Simulation summary

According to DFT-PBEsol, Cd5Se4Te in R3m has a ΔHf of -0.52 eV/atom.
At the DFT-PBEsol level, Ca2ZnO3 in P2_1/m shows an average Ca-site bond length (6 nearest neighbors) of 2.335 Å.
According to DFT-PBEsol, Mg3Pd2Ag3 in P-62m has a lowest optical-branch frequency at the BZ center (negative for an imaginary mode) of 51.40 cm-1, a phonon-limited in-plane resistivity ρab at 300 K of 4.731 uOhm cm, a c-axis ρe-ph at 300 K of 6.378 uOhm cm, an e-ph coupling constant of 0.203 and an electronic mean free path at T = 300 K of 23.36 nm.
According to DFT-r2SCAN, LaCuO3 in R-3c (-2.4% uniaxial strain along [0001]) has an electron-phonon resistivity at 300 K of 28.3 uOhm cm.
At the DFT (LDA) level, Au2Al in Fm-3m shows a density of states within about 0.2 eV of the Fermi energy of 0.325 states/eV per atom and a mean Fermi velocity ⟨vF⟩ of 13.26 10⁵ m/s.
At the r2SCAN+SOC level, Ag2AuSbTe4 in I-42m shows a V/N of 32.8 Å3/atom.
According to GFN1-xTB (tight binding), InGa3P2As2 in P3m1 (at 1 GPa) has a lowest optical-branch frequency at the BZ center (negative for an imaginary mode) of 32.96 cm-1.
According to optB86b-vdW, Cs2CoRhS4 in Imm2 has a density of states within about 0.4 eV of the Fermi energy of 0.685 states/eV per atom, a DOS spin polarization near EF of -22.45 % and a largest atomic spin magnetic moment of 1.082 μB.
At the vdW-DF-cx level, Al2Se2Te in I41md (remark: doubtful) shows a mh* (harmonic average over directions) of 1.695 mₑ.
At the BLYP level, CoNiAg4 in P4/mmm shows a calculated electronic band gap of 0.00 eV.
At the HISS level, Ta2Se5 in Cmmm shows a V/N of 28.6 Å3/atom.
At the optB88-vdW level, In4NSb3 in Pmm2 shows a density of states within about 0.2 eV of the Fermi energy of 0.141 states/eV per atom.